Within rev-vdW-DF2//r2SCAN+rVV10, the reaction [C2H5S2]* + MoCl5 → Cl* + [C2H5S2]MoCl4* at a full inhibitor layer of 1,2-ethanedithiol (bound by ethanedithiol → C2H5S2* + ½ H2; 3.4 per nm²) on bare TiN(100) slab (1.78 nm² of surface per supercell) (remark: not checked against measurements; the reference layer relaxed to a lower form) is found to have an E_TS relative to the separated reactants of -0.72 eV and an energy change of reaction from isolated reactants to adsorbed products of -1.42 eV.